Calculated properties

Formula, Symmetry, Case, Functional, Result
Bi2S2IBr, Pmc21, -, rev-vdW-DF2, crystallographic density Dx 6.54 g cm⁻³; ΔE vs. competing phases 1 meV/atom
LiScSi, "P4/nmm, no. 129", -, anisotropic Eliashberg theory in PBEsol, superconducting critical temperature Tc (anisotropic Migdal–Eliashberg) 0.0 K
Ca3P2, Pnma, -, r²SCAN+rVV10, lowest Γ-point optical vibrational wavenumber 71 cm^-1; wavenumber of the highest vibrational mode at the Brillouin zone center with TO–LO splitting 349 cm^-1
Sr₃SnSe₂S₂, "Fmm2, no. 42", -, "r²SCAN, without spin-orbit coupling, averaged at 300 K", avg. mh* 0.23 m₀
LuAgCdSe₃, "Imm2, no. 44", -, r²SCAN+rVV10, lowest Γ-point optical vibrational wavenumber 31 cm^-1; maximum phonon frequency ω_max 205 cm^-1
SrAgH₃, "Pm3̄m, no. 221", -, isotropic Eliashberg theory in PBEsol, superconducting critical temperature Tc from the isotropic Eliashberg equations 0.0 K
Cs3VS4, I-43m, gap: G0W0, the Bethe-Salpeter equation (on r²SCAN's bands), S1 exciton binding energy (BSE) 1.466 eV; energy difference ΔE between the lowest bright exciton and the lowest singlet state 213 meV; total oscillator strength f_tot of the first bright exciton 0.53 per nm³; first bright exciton's oscillator strength in its most strongly absorbed polarisation 0.5 per nm³; ΔEST 259.5 meV
Rb₂TlSbBr₆, "Fm3̄m, no. 225", -, hybrid DFT (HSE06), formation energy -1.20 eV atom⁻¹
InNb₆S₈, "P3̄, no. 147", -, "r²SCAN+rVV10, from the Fermi surface", average plasma frequency 2.60 eV
K₃AsO₃, "P2₁3, no. 198", temperature: 300, "Boltzmann equation in PET-MAD, on a structure that the potential relaxed and DFT didn't", "MLIP-BTE ⟨κ_lat⟩ at room temperature 0.79 W/m-K; lattice contribution to the thermal conductivity at room temperature, maximum over all directions (Boltzmann transport, machine-learnt potential) 0.79 W/m-K; lowest directional lattice thermal conductivity at room temperature from the Boltzmann transport equation with a machine-learning interatomic potential 0.79 W/m-K; MLIP-based Boltzmann-transport lattice thermal conductivity anisotropy (highest/lowest direction) at room temperature 1.00; orientation-averaged phonon thermal conductivity at room temperature excluding phonon-isotope scattering (BTE with MLIP force constants) 0.79 W/m-K; average phonon linewidth-to-frequency ratio at room temperature from the Boltzmann transport equation with a machine-learned interatomic potential 5.7 %"
TbRu₂CP, "Cmcm, no. 63", -, "PBEsol, quasi-harmonic to first order", "mean linear CTE (300–1000 K, PBEsol) 7.4 ppm/°C; PBEsol coefficient of linear thermal expansion (CLTE) at room temperature, averaged over the three axes 6.7 ppm/°C; mode-averaged Grüneisen parameter at room temperature calculated with the PBEsol functional 1.71; αV BT (300 K, PBEsol) 4.17 MPa/K"
Li₂ZnGa, "R3̄m, no. 166", -, r²SCAN+rVV10, formation energy -0.32 eV atom⁻¹
ordered Cs₀.₅Rb₀.₅I, "R3̄m, no. 166", -, r²SCAN+rVV10, calculated electronic band gap 4.42 eV
LiZnGa, "P3̄m1, no. 164", -, DFT (r2SCAN), volume per atom 15.7 Å^3/atom
Sc₂RuPd, "Fm3̄m, no. 225", -, DFT (r2SCAN), room-temperature resistivity 5.0 μΩ cm
BaTeO3, R3c, -, optB86b-vdW, net magnetization 0.00 μB/atom